optB88-vdW//r2SCAN+rVV10 run on amorphous MoO₃ with 4.1 OH/nm² (model of the native oxide on Mo), reaction [C2H5O]* + MoO2Cl2 → Cl* + [C2H5O]MoO2Cl at a full inhibitor layer of ethanol (bound by EtOH + OH* → C2H5O* + H2O; 3.4 per nm²), 1.46 nm² supercell (remark: not checked against measurements; one patch of a glass that a learned potential made) finished: reaction energy to the adsorbed products, relative to the separated reactants = -0.79 eV, energy of the separated products relative to the separated reactants = 0.19 eV
rev-vdW-DF2//r2SCAN+rVV10 run on bare W(110), reaction AlMe3 → C3H8Al* + H* (by C-H scission; AlMe3 = trimethylaluminium) at a full inhibitor layer of butanethiol (bound by BuSH → C4H9S* + ½ H2; 6.1 per nm²), 1.48 nm² cell (remark: not checked against measurements; the inhibitors move aside, over an unknown barrier) finished: reaction energy to the adsorbed products, relative to the separated reactants = 1.22 eV
rev-vdW-DF2//r2SCAN+rVV10 run on O-covered TiN(111) (1 ML O in the sites the next N layer would occupy), 1/3 of the O carrying H, reaction O-H* + HfCl4 → O-HfCl3* + HCl at a full inhibitor layer of 3-hexyne (bound by hexyne + H* → C6H11*; 3.1 per nm²), less one molecule per cell,, 1.62 nm² supercell (remark: not checked against measurements) finished: reaction energy to the adsorbed products, relative to the separated reactants = -0.48 eV, energy of the separated products relative to the separated reactants = -0.13 eV
r2SCAN+rVV10 run on bare copper(111), reaction [C7H7N]H* + Ru(EtCp)2 → [C7H7N]Ru(EtCp)* + EtCpH (Ru(EtCp)2 = bis(ethylcyclopentadienyl)ruthenium) at a full inhibitor layer of p-toluidine (bound by toluidine → C7H8N* + ½ H2; 4.0 per nm²), less one molecule per cell,, 1.48 nm² supercell (remark: not checked against measurements; a spectator ligand has slipped on or left its metal) finished: reaction energy to the adsorbed products, relative to the separated reactants = 1.29 eV
HSE06-D3(BJ)//r2SCAN+rVV10 run on amorphous HfO₂ film surface with an areal OH density of 6.7/nm², reaction O-H* + HfCp(OMe)3 → O-Hf(C5H5)(OMe)2* + MeOH (HfCp(OMe)3 = (cyclopentadienyl)trimethoxohafnium) at a full inhibitor layer of acetic acid (bound by AcOH + OH* → C2H3O2* + H2O; 6.7 per nm²), less one molecule per cell,, 1.19 nm² supercell (remark: not checked against measurements; one patch of a glass that a learned potential made; other bonds change too) finished: energy of the separated products relative to the separated reactants = -0.03 eV
HSE06-D3(BJ)//r2SCAN+rVV10 run on methylated a-SiO₂ representing SiOCH, with surface densities of 2.8 nm⁻² for Si-CH₃ and 1.4 nm⁻² for OH, reaction O-H* + Co(iPr-amd)2 → O-Co(iPr-amd)* + HiPr-amd (Co(iPr-amd)2 = bis(N,N'-diisopropylacetamidinato)cobalt) at a full inhibitor layer of (dimethylamino)trimethylsilane (bound by SiMe3(NMe2) + H* → SiC3H9* + C2H7N; 0.7 per nm²), 1.45 nm² supercell (remark: not checked against measurements; its electronic state is in doubt; one patch of a glass that a learned potential made; the slab may have a lower form) finished: reaction energy to the adsorbed products, relative to the separated reactants = -0.44 eV
rev-vdW-DF2//r2SCAN+rVV10 run on amorphous Si₂N₂O (1.7 NH₂/nm², 3.4 OH/nm², 3.4 NH/nm²), reaction O-H* + Ru(dmbd)(CO)3 → O-Ru(CO)3(dmbd·H)* (Ru(dmbd)(CO)3 = tricarbonyl(2,3-dimethylbutadiene)ruthenium), 1.18 nm² supercell (remark: not checked against measurements; its edge-sharing tetrahedra may be unusually reactive; one patch of a glass that a learned potential made; the slab has a lower form) finished: reaction energy to the adsorbed products relative to the separated reactants (annealed surface) = -0.17 eV
rev-vdW-DF2//r2SCAN+rVV10 run on O-precovered Mo(110) (θ = 0.5 ML, threefold hollows, 2×1 structure), reaction Ru(EtCp)2 → C14H17Ru* + H* (by C-H scission, on the surface's metal atoms; Ru(EtCp)2 = bis(ethylcyclopentadienyl)ruthenium) at a full inhibitor layer of (dimethylamino)trimethylsilane (bound by SiMe3(NMe2) → SiC3H9* + C2H6N*; 1.1 per nm²), 1.82 nm² supercell (remark: not checked against measurements; the inhibitors move aside, over an unknown barrier) finished: reaction energy to the adsorbed products, relative to the separated reactants = 0.27 eV
HSE06-D3(BJ)//r2SCAN+rVV10 run on amorphous WO3 with 4.1 OH per nm² (a model of tungsten's native oxide), carrying the product of O-H* + Ru(dmpd)2 → O-Ru(dmpd)* + Hdmpd, reaction Ru(dmpd)* + H2 → RuH(dmpd)* + H* (with that H on an atom that held the fragment), 1.46 nm² supercell (remark: not checked against measurements; its electronic state is in doubt; one patch of a glass that a learned potential made; the path was followed in a higher electronic state; the precursor's own reaction is doubtful) finished: reaction energy to the adsorbed products relative to the separated reactants (annealed surface) = 0.50 eV
r2SCAN+rVV10 run on amorphous Si₃N₄ with surface densities of 4.3 NH₂ and 4.3 NH per nm², reaction [C6H5O]* + HfCl4 → Cl* + [C6H5O]HfCl3 at a full inhibitor layer of phenol (bound by phenol → C6H5O* + H*; 1.7 per nm²), less one molecule per cell,, 1.16 nm² supercell (remark: not checked against measurements; its edge-sharing tetrahedra may be unusually reactive; one patch of a glass that a learned potential made; the slab has a lower form) finished: reaction energy to the adsorbed products, relative to the separated reactants = -0.93 eV, energy of the separated products relative to the separated reactants = 0.32 eV
optB88-vdW//r2SCAN+rVV10 run on model Ru native oxide: disordered RuO₂ overlayer on Ru(0001), 3.8 OH per nm², reaction O-H* + Ru(acac)3 → O-Ru(acac)2* + Hacac (Ru(acac)3 = tris(acetylacetonato)ruthenium), 1.57 nm² supercell (remark: not checked against measurements; its electronic state is in doubt; one patch of a glass that a learned potential made) finished: reaction energy to the adsorbed products, relative to the separated reactants = -1.63 eV, energy of the separated products relative to the separated reactants = -0.16 eV, ΔEr for non-interacting reactants going to non-interacting products, with the surface annealed = -1.21 eV, desorption energy of the gaseous by-product = 1.47 eV
r2SCAN+rVV10 run on bare cobalt(0001), reaction CoCp(CO)2 → Co(C5H5)(CO)* + CO* (CoCp(CO)2 = dicarbonyl(cyclopentadienyl)cobalt) at a full inhibitor layer of aniline (bound by aniline → C6H6N* + ½ H2; 2.0 per nm²), 1.47 nm² supercell (remark: not checked against measurements; the inhibitors move aside, over an unknown barrier) finished: reaction energy to the adsorbed products, relative to the separated reactants = -2.35 eV
optB88-vdW//r2SCAN+rVV10 run on bare ruthenium(0001), reaction Ru(tmm)(CO)3 → C7H5O3Ru* + H* (by C-H scission; Ru(tmm)(CO)3 = tricarbonyl(trimethylenemethane)ruthenium) at a full inhibitor layer of (dimethylamino)dimethyl(octyl)silane (bound by SiMe2(nOct)(NMe2) → SiC12H28N* + ½ H2; 1.9 per nm²), 1.57 nm² supercell (remark: not checked against measurements; no path to this product was searched) finished: reaction energy to the adsorbed products, relative to the separated reactants = -0.71 eV
optB88-vdW//r2SCAN+rVV10 run on dimerized Si(100)-(2×1) surface saturated with one H atom per dimer atom, reaction Si-H* + MoO2(acac)2 → Si-MoO2(acac)* + Hacac (MoO2(acac)2 = bis(acetylacetonato)dioxomolybdenum), 2.36 nm² supercell (remark: not checked against measurements) finished: reaction energy to the adsorbed products, relative to the separated reactants = 0.21 eV, energy of the separated products relative to the separated reactants = 0.98 eV, desorption energy of the gaseous by-product = 0.76 eV
rev-vdW-DF2//r2SCAN+rVV10 run on amorphous Ta₂O₅ surface with 4.7 OH per nm², after dissociative adsorption Ru(chd)(CO)₃ → Ru(chd)(CO)₂* + CO, reaction Ru(chd)(CO)2* + H2 → RuH(CO)2(chd·H)* (and then RuC8H10O2 leaves to the gas), 1.27 nm² supercell (remark: not checked against measurements; one patch of a glass that a learned potential made; the precursor's own reaction is doubtful; the slab has a lower form) finished: reaction energy to the adsorbed products, relative to the separated reactants = -0.35 eV, energy of the separated products relative to the separated reactants = 0.61 eV, desorption energy of the gaseous by-product = 0.96 eV
optB88-vdW//r2SCAN+rVV10 run on a-Al₂O₃ (7.2 OH/nm²) bearing O-Co(C₅H₅)* formed by O-H* + Cp2Co → O-Co(C₅H₅)* + CpH, reaction Co(C5H5)* + H2 → CoH* + CpH, 1.11 nm² supercell (remark: not checked against measurements; its electronic state is in doubt; one patch of a glass that a learned potential made; the precursor's own reaction is doubtful; the reference surface isn't in its lowest form; the reference surface relaxed to a lower form; the slab has a lower form; the surface rearranged as it relaxed) finished: reaction energy to the adsorbed products, relative to the separated reactants = 0.10 eV, energy of the separated products relative to the separated reactants = 1.20 eV, desorption energy of the gaseous by-product = 1.10 eV
rev-vdW-DF2//r2SCAN+rVV10 run on bare cubic TaN(100), distorted, reaction Hf(OiPr)4 → C12H27HfO4* + H* (by C-H scission, with the H going to the surface's N; Hf(OiPr)4 = tetraisopropoxohafnium), 1.54 nm² supercell (remark: not checked against measurements; a structure isn't fully relaxed; its electronic state is in doubt; the ideal slab's distortion is peculiar to this cell) finished: reaction energy to the adsorbed products, relative to the separated reactants = -3.23 eV
r2SCAN+rVV10 run on (0001)-oriented wurtzite ZnO with a hydroxyl-terminated surface carrying 5.6 bridged OH groups/nm², reaction HfCl4 → HfCl3* + Cl* at a full inhibitor layer of butanethiol (bound by BuSH + OH* → C4H9S* + H2O; 5.5 per nm²), less one molecule per cell,, 1.44 nm² supercell (remark: not checked against measurements; in the adsorbed product the ligand only bridges to the surface; other bonds change too; the polar slab has an unscreened field) finished: reaction energy to the adsorbed products, relative to the separated reactants = -1.41 eV